Simulation summary

RPBE//rev-vdW-DF2 predicts that the reaction CHNC(CH3)NC* + O* → CNC(CH3)NC* + OH* on Ru(0001) has an activation energy relative to the separately adsorbed reactants of 1.84 eV.
rev-vdW-DF2 gives the reaction Al(CH3)* + H* → Al* + CH4* on Cu(111) (remark: this method missed its lab check) an activation energy relative to the separately adsorbed reactants of 1.79 eV.
optB88-vdW//rev-vdW-DF2 predicts that the reaction Mo(C6H6)* + O* → Mo* + cyclo[CH(O)CHCHCHCHCH]* on Mo(111) (remark: the same calculation in rev-vdW-DF2 missed its lab check; the saddle is only one stage's, and another may be higher; DFT didn't follow the whole path) has an activation energy relative to the separately adsorbed reactants of 1.93 eV.
rev-vdW-DF2 gives the reaction CHCCHC* + O* → CCHCC* + OH* on the Ir(211) surface (remark: this method missed its lab check) an activation energy relative to the separately adsorbed reactants of 1.71 eV.
rev-vdW-DF2 predicts that MoCl5(a) + Si(a) → MoCl4(a) + SiCl(a) on Mo5Si3(110) (Si-terminated) (remark: this method missed its lab check; further bonds break past the saddle) has an activation energy relative to the separately adsorbed reactants of 1.08 eV.
rev-vdW-DF2 gives the elementary step *Al(CH3)3 + *RhF6 → *Al(CH3)3F + *RhF5 on the Rh(111) surface (remark: this method missed its lab check; a lower minimum lies just before the saddle; only an estimate, as no saddle converged; further bonds break past the saddle; the top lies below the separated reactants or products) an activation energy relative to the separately adsorbed reactants of -0.26 eV.
r2SCAN+rVV10//rev-vdW-DF2 gives the surface reaction Al(C2H5)2(ads) + ScBr3(ads) → Al(C2H5)2Br(ads) + ScBr2(ads) on Al/Sc-terminated Al3Sc(111) (remark: the same calculation in rev-vdW-DF2 missed its lab check) an activation energy relative to the separately adsorbed reactants of 1.33 eV.
rev-vdW-DF2 gives the reaction Ti(CH3)* + H* → Ti* + CH4* on Si-terminated C49-TiSi2(021) (axes a < c < b) (remark: this method missed its lab check; the saddle is only one stage's, and another may be higher; DFT didn't follow the whole path) an activation energy relative to the separately adsorbed reactants of 0.95 eV.